First-principles data

Within DFT (r2SCAN), Y3Pt7Ga4 in C2/m is found to have a plasma frequency of 3.05 eV, a √⟨v_F²⟩ of 3.97 ×10⁵ m/s, an interconnect figure of merit ρλ of 23.2 ×10⁻¹⁶ Ω m², an ωp,min of 2.50 eV, a largest principal plasma frequency of 3.50 eV and a resistivity × MFP along the best axis of 18.4 ×10⁻¹⁶ Ω m².

CaNi2Zn2 in No. 139 was studied in DFT (r2SCAN), where its plasma frequency equals 4.05 eV, its √⟨v_F²⟩ equals 5.10 ×10⁵ m/s, its interconnect figure of merit ρλ equals 16.8 ×10⁻¹⁶ Ω m², its ωp,min equals 3.24 eV, its largest principal plasma frequency equals 4.39 eV and its resistivity × MFP along the best axis equals 15.2 ×10⁻¹⁶ Ω m².

L12 UIr3 was studied in DFT (r2SCAN), where its plasma frequency equals 4.48 eV, its √⟨v_F²⟩ equals 3.67 ×10⁵ m/s, its interconnect figure of merit ρλ equals 10.1 ×10⁻¹⁶ Ω m² and its spin polarization of the current equals -10 %.

Y2ScCu3 in No. 123 was studied in DFT (r2SCAN), where its plasma frequency equals 4.97 eV, its √⟨v_F²⟩ equals 5.69 ×10⁵ m/s, its interconnect figure of merit ρλ equals 11.7 ×10⁻¹⁶ Ω m², its ωp,min equals 4.45 eV, its largest principal plasma frequency equals 5.21 eV and its resistivity × MFP along the best axis equals 10.4 ×10⁻¹⁶ Ω m².

Within DFT (r2SCAN), Sr3Ag4Au4 in No. 71 is found to have a plasma frequency of 4.29 eV, a √⟨v_F²⟩ of 7.42 ×10⁵ m/s, an interconnect figure of merit ρλ of 21.6 ×10⁻¹⁶ Ω m², an ωp,min of 3.28 eV, a largest principal plasma frequency of 5.03 eV and a resistivity × MFP along the best axis of 15.9 ×10⁻¹⁶ Ω m².

Ru3Rh in No. 187 was studied in DFT (r2SCAN), where its plasma frequency equals 7.59 eV, its √⟨v_F²⟩ equals 6.12 ×10⁵ m/s, its interconnect figure of merit ρλ equals 5.49 ×10⁻¹⁶ Ω m², its ωp,min equals 6.33 eV, its largest principal plasma frequency equals 8.15 eV and its resistivity × MFP along the best axis equals 4.79 ×10⁻¹⁶ Ω m².

CaEu2NbO6 in No. 14 was studied in DFT (r2SCAN), where its plasma frequency equals 0.27 eV, its √⟨v_F²⟩ equals 0.16 ×10⁵ m/s, its interconnect figure of merit ρλ equals 116 ×10⁻¹⁶ Ω m², its ωp,min equals 0.09 eV, its largest principal plasma frequency equals 0.42 eV and its resistivity × MFP along the best axis equals 52.4 ×10⁻¹⁶ Ω m².

Rh4GaSb in No. 63 was studied in DFT (r2SCAN), where its plasma frequency equals 3.15 eV, its √⟨v_F²⟩ equals 2.82 ×10⁵ m/s, its interconnect figure of merit ρλ equals 15.5 ×10⁻¹⁶ Ω m², its ωp,min equals 2.08 eV, its largest principal plasma frequency equals 3.89 eV and its resistivity × MFP along the best axis equals 11.1 ×10⁻¹⁶ Ω m².

Within DFT (r2SCAN), Rh5Pt4 in No. 139 is found to have a plasma frequency of 7.17 eV, a √⟨v_F²⟩ of 4.11 ×10⁵ m/s, an interconnect figure of merit ρλ of 4.47 ×10⁻¹⁶ Ω m², an ωp,min of 7.08 eV, a largest principal plasma frequency of 7.35 eV and a resistivity × MFP along the best axis of 4.19 ×10⁻¹⁶ Ω m².

Zr6C5 in C2/c was studied in DFT (r2SCAN), where its plasma frequency equals 3.18 eV, its √⟨v_F²⟩ equals 4.65 ×10⁵ m/s, its interconnect figure of merit ρλ equals 23.4 ×10⁻¹⁶ Ω m², its ωp,min equals 2.69 eV, its largest principal plasma frequency equals 3.50 eV and its resistivity × MFP along the best axis equals 19.7 ×10⁻¹⁶ Ω m².

IrGe4 in P3121 was studied in DFT (r2SCAN), where its plasma frequency equals 2.04 eV, its √⟨v_F²⟩ equals 3.39 ×10⁵ m/s, its interconnect figure of merit ρλ equals 42.4 ×10⁻¹⁶ Ω m², its ωp,min equals 1.44 eV, its largest principal plasma frequency equals 2.90 eV and its resistivity × MFP along the best axis equals 22.7 ×10⁻¹⁶ Ω m².

Within DFT (r2SCAN), Ag2ScF6 in No. 58 is found to have a plasma frequency of 0.21 eV, a √⟨v_F²⟩ of 0.75 ×10⁵ m/s, an interconnect figure of merit ρλ of 924 ×10⁻¹⁶ Ω m², an ωp,min of 0.12 eV, a largest principal plasma frequency of 0.30 eV and a resistivity × MFP along the best axis of 511 ×10⁻¹⁶ Ω m².

Mn3PtTe8 in R-3m was studied in r2SCAN+rVV10, where its plasma frequency equals 3.13 eV, its √⟨v_F²⟩ equals 5.06 ×10⁵ m/s, its interconnect figure of merit ρλ equals 26.4 ×10⁻¹⁶ Ω m², its ωp,min equals 2.82 eV, its largest principal plasma frequency equals 3.28 eV and its resistivity × MFP along the best axis equals 24.4 ×10⁻¹⁶ Ω m².

Within DFT (r2SCAN), Sc4GeAs2P in No. 10 is found to have a plasma frequency of 3.24 eV, a √⟨v_F²⟩ of 5.57 ×10⁵ m/s, an interconnect figure of merit ρλ of 27.7 ×10⁻¹⁶ Ω m², an ωp,min of 2.91 eV, a largest principal plasma frequency of 3.67 eV and a resistivity × MFP along the best axis of 20.3 ×10⁻¹⁶ Ω m².

ErNi4P2 in P42/mnm was studied in DFT (r2SCAN), where its plasma frequency equals 2.71 eV, its √⟨v_F²⟩ equals 2.26 ×10⁵ m/s, its interconnect figure of merit ρλ equals 16.9 ×10⁻¹⁶ Ω m², its ωp,min equals 2.48 eV, its largest principal plasma frequency equals 3.12 eV and its resistivity × MFP along the best axis equals 13.1 ×10⁻¹⁶ Ω m².

Ru2B3 in No. 194 was studied in DFT (r2SCAN), where its plasma frequency equals 4.90 eV, its √⟨v_F²⟩ equals 6.78 ×10⁵ m/s, its interconnect figure of merit ρλ equals 14.7 ×10⁻¹⁶ Ω m², its ωp,min equals 4.26 eV, its largest principal plasma frequency equals 5.19 eV and its resistivity × MFP along the best axis equals 13.2 ×10⁻¹⁶ Ω m².

LaNi4In in No. 216 was studied in DFT (r2SCAN), where its plasma frequency equals 2.16 eV, its √⟨v_F²⟩ equals 2.32 ×10⁵ m/s and its interconnect figure of merit ρλ equals 25.3 ×10⁻¹⁶ Ω m².

Ta2VB6 in No. 191 was studied in DFT (r2SCAN), where its plasma frequency equals 6.14 eV, its √⟨v_F²⟩ equals 6.60 ×10⁵ m/s, its interconnect figure of merit ρλ equals 9.53 ×10⁻¹⁶ Ω m², its ωp,min equals 5.71 eV, its largest principal plasma frequency equals 6.34 eV and its resistivity × MFP along the best axis equals 8.91 ×10⁻¹⁶ Ω m².

MgAuZn4 in F-43m was studied in DFT (r2SCAN), where its plasma frequency equals 5.74 eV, its √⟨v_F²⟩ equals 7.07 ×10⁵ m/s and its interconnect figure of merit ρλ equals 12.0 ×10⁻¹⁶ Ω m².

Er6MnTe2 in No. 189 was studied in r2SCAN+rVV10, where its plasma frequency equals 1.79 eV, its √⟨v_F²⟩ equals 2.55 ×10⁵ m/s, its interconnect figure of merit ρλ equals 45.9 ×10⁻¹⁶ Ω m², its ωp,min equals 1.50 eV, its largest principal plasma frequency equals 2.27 eV and its resistivity × MFP along the best axis equals 30.4 ×10⁻¹⁶ Ω m².

Within DFT (r2SCAN), Ba3Ag4Sn4 in No. 71 is found to have a plasma frequency of 3.32 eV, a √⟨v_F²⟩ of 5.20 ×10⁵ m/s, an interconnect figure of merit ρλ of 23.9 ×10⁻¹⁶ Ω m², an ωp,min of 2.84 eV, a largest principal plasma frequency of 3.69 eV and a resistivity × MFP along the best axis of 20.0 ×10⁻¹⁶ Ω m².

TiAu4Zn in No. 12 was studied in DFT (r2SCAN), where its plasma frequency equals 4.12 eV, its √⟨v_F²⟩ equals 5.62 ×10⁵ m/s, its interconnect figure of merit ρλ equals 17.4 ×10⁻¹⁶ Ω m², its ωp,min equals 3.16 eV, its largest principal plasma frequency equals 4.70 eV and its resistivity × MFP along the best axis equals 12.6 ×10⁻¹⁶ Ω m².

Within DFT (r2SCAN), Co2Sn13 in No. 2 is found to have a plasma frequency of 3.14 eV, a √⟨v_F²⟩ of 5.15 ×10⁵ m/s, an interconnect figure of merit ρλ of 28.3 ×10⁻¹⁶ Ω m², an ωp,min of 2.03 eV, a largest principal plasma frequency of 4.01 eV and a resistivity × MFP along the best axis of 18.7 ×10⁻¹⁶ Ω m².

Within DFT (r2SCAN), Sr3In11 in Immm is found to have a plasma frequency of 4.26 eV, a √⟨v_F²⟩ of 7.39 ×10⁵ m/s, an interconnect figure of merit ρλ of 21.7 ×10⁻¹⁶ Ω m², an ωp,min of 3.95 eV, a largest principal plasma frequency of 4.43 eV and a resistivity × MFP along the best axis of 19.4 ×10⁻¹⁶ Ω m².